Calculated properties

| Formula | Space group | System | Functional | Remark | Electronic DOS in a window of about ±0.2 eV centered on the Fermi energy [states/eV per atom] |
|---|---|---|---|---|---|
| gallium bismide (0 0 1) surface | P4/nmm | 4.7 Å thick film | DFT-PBEsol | doubtful | 0.377 |